Calculated properties

Q: What does DFT (PBEsol) give for ordered W0.75Mo0.25C (Imm2, No. 44) (+1.5% uniaxial strain along [100])?
A: The computed E_gap is 0.00 eV.

Q: What does DFT (PBEsol) give for rhombohedral germanium(II) selenide?
A: The computed E_gap is 0.27 eV.
Experiment gives GeSe (orthorhombic, Pnma) a band gap of 1.16 eV.

Q: What does DFT (PBEsol) give for TiTaNbN3 (I4mm) (on the lattice of TiTaNbC3)?
A: The computed E_gap is 0.00 eV.

Task: estimate the PBE+D3(BJ) result for Ga8Te3Se3S2 (Pm, No. 6).
Answer: computed E_gap 0.53 eV

Q: What does B3LYP give for hexagonal boron nitride (+1.2% uniaxial strain along [11-20])?
A: The computed E_gap is 5.15 eV.
When unstrained BN (hexagonal, P63/mmc) is measured, the band gap is 6.4 eV (approximate).

Q: What does DFT (PBEsol) give for YScAuGa (P-42m)?
A: The computed E_gap is 0.00 eV.

Q: What does PBE+D3(BJ) give for ordered Mg0.4Zn0.6Se (R3m, No. 160) (on the lattice of Mg2Zn3S5)?
A: The computed E_gap is 2.20 eV.

Task: estimate the SCAN result for PbMg2SeTe2 (Imm2, No. 44) (-1% uniaxial strain along [010]).
Answer: computed E_gap 1.52 eV

Q: What does DFT (PBEsol) give for Li2TaSbO6 (R3) (+2.4% biaxial strain in the (11-20) plane)?
A: The computed E_gap is 2.84 eV.

Task: estimate the DFT (PBEsol) result for CaGa2ZrO6 (I-42m, No. 121) (at 5 GPa).
Answer: computed E_gap 2.78 eV

Q: What does DFT (r2SCAN) give for ordered In0.25Al0.75As (Pm, No. 6)?
A: The computed E_gap is 1.59 eV.

Q: What does PBE0 give for tetragonal PbTiO3 (P4mm) (-1% biaxial strain in the (110) plane)?
A: The computed E_gap is 3.92 eV.